Calculated properties

When scandium indium aluminum nitride (Sc<sub>2</sub>In<sub>3</sub>AlN<sub>6</sub>) (P31m) is calculated with PBEsol, the orientationally averaged refractive index in the long-wavelength limit is 2.581.